Computed values

cubic Y2O3 (Ia-3), N on O's site next to a vacancy of O, charge 0, C1 symmetry by HSE06 at r2SCAN's lattice -> mean distance from N to 4 Y neighbours (for the defect's N) 2.246 Å